Simulation summary

La3Ta2N6 (I4/mmm), N 1s core level / HSE06 / XPS binding energy referenced to EF: 396.16 eV
Ru2Si (Pnma), Ru 3d core level, reference: ruthenium, in space group 194 / r2SCAN / XPS binding energy referenced to EF: 279.49 eV / core-level shift (CLS): -0.51 eV / initial-state contribution to the core-level shift: -0.59 eV / final-state contribution to the CLS: 0.08 eV